| Compound | Space group | Theory | Result |
|---|---|---|---|
| calcium ruthenium antimonide (CaRu2Sb3) | Cmcm, no. 63 | r2SCAN meta-GGA | absorption of a small sphere in water (400 to 700 nm) 13 μm²/μm³; absorption of a small sphere in water (700 to 1350 nm) 5.4 μm²/μm³ |
| terbium rhodium silicide (TbRh2Si2) | I4/mmm, no. 139 | r2SCAN meta-GGA | states at the Fermi level 0.43 per eV per atom |
| CH4FMgNa3O7P2 | P2_1/m, no. 11 | r2SCAN+rVV10 | electron density of states mass 0.53 m_e; effective density of conduction states at 300 K 9.7e+18 per cm³; distance to the next conduction band 1.94 eV; hole mass 11 m_e; hole density of states mass 11 m_e; effective density of valence states at 300 K 9.5e+20 per cm³ |
| cesium sodium copper fluoride (Cs2NaCuF6) | Fm-3m, no. 225 | r2SCAN meta-GGA | volume 16 Å³ per atom |
| Li2HgO2 | I4/mmm | r2SCAN meta-GGA | quadrupole coupling size (O) 9.11 MHz; highest NQR line (O) 2.73 MHz |
| Sc-Zr-Ru-Al compound ScZr2Ru4Al | R-3m, no. 166 | r2SCAN meta-GGA | states at the Fermi level per eV per atom of its element (Sc 3d) 0.25; states at the Fermi level per eV per atom of its element (Zr 4d) 0.41; states at the Fermi level per eV per atom of its element (Ru 4d) 0.40; states at the Fermi level per eV per atom of its element (Al 3p) 0.23 |
| Ni-In-Ga compound NiInGa2 | Cmcm, no. 63 | r2SCAN meta-GGA | volume 16 Å³ per atom |
| Sr2Ir3CuSn4 | P-4m2 | r2SCAN meta-GGA | electrons per atom (filled shells, Sn 5p) 2.9; band centre from the Fermi level (filled shells, Sn 5p) -3.28 eV |